- trigonal Al₄AsP₃ (112̄0) surface (P3m1), d_slab = 7.8 Å: MS-PBEl (remark: doubtful: it includes the strain energy of another functional's geometry) surface energy σ 0.78 J m-2